DFT results

Hg₂Cd₃S₄Te (Imm2) by PET-OMat-S (machine-learned potential) → B0 47 GPa
Pt₉FeCr₂ (P4/mmm) by DFT (r2SCAN) → B0 244 GPa